Computed values

1. TaMoN2 in P-6m2: revTPSS density of states within about 0.2 eV of the Fermi energy 0.409 states/eV per atom
2. A15 AuTa3, biaxially strained by -3% in the (110) plane: DFT (PBEsol) density of states within about 0.2 eV of the Fermi energy 1.252 states/eV per atom, average in-plane stress (tensile positive) -10.46 GPa